First-principles data

formula	symmetry	case	lab value	method	remark	calculated min. direct gap [eV]
Si2Sb2TeSe5	P1	at 3 GPa	-	HSE06+D3(BJ)	-	0.661
ordered HgS0.5Se0.5	No. 26	-	-	TASK	doubtful: the gap is so narrow that the bands may be crossed or inverted	0.036
CdKRbO2	No. 107	-	-	M06-SX	-	3.202
CuSbTe	No. 15	lattice fixed to that of AuSbTe	-	B3PW91	-	1.146
CuAlTe2	Pm	at 0.5 GPa	CuAlTe2 (I-42d) at ambient pressure: band gap 2.06 eV	HSE06+D3	doubtful	1.411
CsFrAt2	No. 123	-0.8% equibiaxial strain in (001)	-	HSE06 hybrid DFT	-	3.633
WPb2CaO6	No. 12	-	-	DD-r²SCANH	-	4.028
LiAg3S2	No. 166	-	-	DFT-LDA	-	2.244